First-principles data

According to DFT (r2SCAN), stannite-type ZnCu₂SiTe₄ has a net spin moment of 0.00 μB/atom. At the HSEsol level, GaCd₂CuTe₄ (space group I4̄2m) shows a net spin moment of 0.00 μB/atom. According to hybrid DFT (HSE06), alpha-GaAsO₄ (space group P3₁21) has a net spin moment of 0.00 μB/atom. At the DFT (r2SCAN) level, AlRh₂Er₂ (space group Immm) (remark: 4f moments left out) shows a net spin moment of 0.00 μB/atom. According to HSE06+D3, Bi₂Sr₂S₅ (space group P3̄m1) has a net spin moment of 0.00 μB/atom. At the DFT (r2SCAN) level, CdZnSe2 (space group I-42d) shows a net spin moment of 0.00 μB/atom. According to DFT (r2SCAN), Zn₃Mg₂SeS₄ (space group Imm2) has a net spin moment of 0.00 μB/atom. At the DFT (r2SCAN) level, DyPdCd2 (space group Cmcm) (remark: 4f moments left out) shows a net spin moment of 0.00 μB/atom.